Calculated properties

| Formula | Space group | Case | Method | Theoretical energy band gap [eV] | experiment |
|---|---|---|---|---|---|
| TaNbO5 | C2/m | under 6 GPa | DFT (r2SCAN) | 2.37 | - |
| Co2Pt3Si10 | I4/mmm | - | DFT (LDA) | 0.00 | - |
| CuAu-I ordered InGaAs2 | P-4m2 | - | optB88-vdW | 0.00 | Ga0.5In0.5As (alloy, F-43m): band gap = 0.72 eV (polycrystal, 300 K, direct, n = 5e16 to 2.5e18 cm-3, photoconductivity) |
| AlInN2 | P3m1 | - | DFT-PBEsol | 0.89 | Al0.5In0.5N (alloy, wurtzite, P63mc): optical gap = 2.56 eV (film, sputtered on sapphire, degenerate n-type 10^20-10^21 cm-3, Burstein-Moss shifted) |